DFT results

## PtMoO4 in #15
r²SCAN results
energy of formation: -1.50 eV/atom

## Li3FeNbO5 in #15
r2SCAN+U results
density: 4.46 g/cm³
energy above competing phases: 26 meV/atom

## Rb2SrS4 in #122
DD-r2SCANH with spin-orbit coupling results
computed band gap: 3.65 eV

## LiSrP in P63/mmc
QSGW with the vertex results
band gap by QSGW with the vertex: 2.54 eV
least direct gap by QSGW with the vertex: 2.58 eV